Simulation summary

formula & symmetry & system & theory & remark & result \\
\hline
O-modified TiN(100) (8.4 O nm⁻² added to the bare surface) & - & recoil ejection of O from the surface, outermost O atom with 2 O-Ti bonds to the surface, 11.04 eV recoil along the outward surface normal, 0.71 nm² cell, 0 K, single trajectory & r²SCAN molecular dynamics & - & force pulling the O back (at 4.76 fs) 4.37 eV/Å; force pulling the O back (at 10.06 fs) 5.46 eV/Å; force pulling the O back (at 15.3 fs) 2.85 eV/Å; force pulling the O back (at 22.61 fs) 2.29 eV/Å; force pulling the O back (at 31.05 fs) 1.60 eV/Å; force pulling the O back (at 40.64 fs) 0.96 eV/Å \\
the gas-phase dissociation Co(CF3)(CO)4 → Co(CF3)(CO)3 + CO & - & - & ωB97M-V//ωB97X-D3(BJ) & not checked against measurements; a ground state's spin is unsure & bond dissociation energy at 0 K 1.19 eV \\
H-decorated V_O near the interface between the (001) face of monoclinic HfO$_2$ and amorphous SiO$_2$ & - & at a depth of 0.8 Å in monoclinic HfO$_2$ from interface 2 & hybrid DFT (HSE06) & one site in one model; the defect moves or rebonds away from this site; not checked against measurements & binding energy (positive if bound) relative to a free H atom (charge +1 before and after) 3.73 eV \\
reaction MoOCl$_4$* + SiI$_3$* → MoOCl$_3$* + SiClI$_3$* on the Si-terminated Mo$_5$Si$_3$(110) surface & - & - & rev-vdW-DF2 & this method puts whole depositions too far uphill; a bond is so stretched that an adsorbate may be little more than its pieces & reaction energy (each species adsorbed separately) -0.87 eV \\
orthorhombic Pmc2₁ MgZnO$_2$ with Zr at 2.6×10²¹ cm⁻³ on 12.5% of Mg sites & - & ordered alloy host, neutral periodic dopants, undoped r2SCAN lattice kept, Wyckoff site symmetry m, no SOC & LAK on r²SCAN geometries & not checked against measurements; the host is distorted throughout the cell; another form is close in energy, and other methods may prefer it & shift of the valence band edge on doping (aligned at the host's cores) -0.198 eV; spectral weight kept by the valence band edge 74 %; share of the valence band edge on Zr 0.3 % \\
the reaction Al(CH3CH(CH2)CH3)(Me-amd)* → Al(Me-amd)* + CH3CH(CH2)CH3* on Al/Ru-terminated RuAl(110) & - & Me-amd: N,N'-dimethylacetamidinate & RPBE//rev-vdW-DF2 & the top lies below the separated reactants or products & activation barrier from the adsorbed reactant -0.01 eV \\
amorphous InGaZnO_x (In/Ga/Zn molar ratio 5/1/6) & - & Zn atom (bonded to 4 O; 2.24 Å from the defect) at an O vacancy (charge +2; the missing O was bonded to 1 In and 3 Zn; nearest metals Zn at 2.2 Å, In at 2.3 Å, Zn at 2.3 Å, Zn at 2.9 Å and Zn at 3.7 Å) & DFT (r2SCAN) & such values missed their lab check; a learned potential made the glass; includes a lasting rearrangement of the glass & quadrupole coupling C_Q of ⁶⁷Zn -7.8 MHz; field-gradient asymmetry η 0.17 \\
rhombohedral LaAlO$_3$ & R-3c & Si dopant on an Al site paired with a Sr dopant on a La site, charge state 0 & DFT (r2SCAN) & - & Bader charge of O (one atom 1.5 Å from the defect's centre) -1.58 e; Bader charge of O (one atom 1.6 Å from the defect's centre) -1.57 e; Bader charge of O (one atom 1.7 Å from the defect's centre) -1.57 e; Bader charge of O (mean over 2 atoms 3.0 Å from the defect's centre) -1.56 e; Bader charge of O (mean over 3 atoms 3.1 Å from the defect's centre) -1.56 e; Bader charge of O (mean over 3 atoms 3.2 Å from the defect's centre) -1.57 e \\
bare tetragonal SrTiO3(001), TiO2-ended & - & ordered monolayer of the amine C6H7N (R-NH2 → RNH2*, R = phenyl), 2.2 molecules per nm², 2 per cell & optB88-vdW on rev-vdW-DF2 geometries & not checked against measurements & reaction energy per molecule (from the uncoated surface and the gas, negative if favourable) -1.55 eV \\
anatase TiO2 & I41/amd & Ru migration by the interstitial mechanism, path: the lowest for long-range travel, charge +4 & DFT-PBEsol & not checked against measurements & migration barrier 1.39 eV \\
otherwise H-covered Si(001)-2×1 & - & band of the wag of BH2 bonded to two Si (one mode per cell) at the reacting site after the step BH3(g) → BH2* + H* (at neighbouring atoms of two dimers in one row (bare Si and bare Si)), 2.4 nm² cell & DFT-PBEsol & the product may have lower forms & harmonic wavenumber 753 cm-1 \\
reaction Al(hfac)* → Al* + hfac* on Al/Cu-terminated θ-CuAl2(101) & - & hfac: hexafluoroacetylacetonate & harmonic transition-state theory on optB88-vdW//rev-vdW-DF2 & the same calculation in rev-vdW-DF2 missed its lab check on barriers; a much lower path may exist & log10 of the forward rate constant in s⁻¹ (200 °C) 0.1; log10 of the forward rate constant in s⁻¹ (300 °C) 2.5; log10 of the forward rate constant in s⁻¹ (400 °C) 4.2 \\